DFT results

an As dangling bond (backed by two Ga) near the interface of Al2O3 on As-terminated GaAs(001), 0.7 Å into the GaAs from interface 1, the upper As-terminated (001) face of GaAs against Al2O3, total charge 0, reaction: among the atoms of As-H + HF, a step that breaks As-H and F-H and forms As-As and H-H / RPBE (remark: one path at one site in one model; not checked against measurements) / final-state energy relative to the isolated neutral passivated site and gas-phase HF: -1.07 eV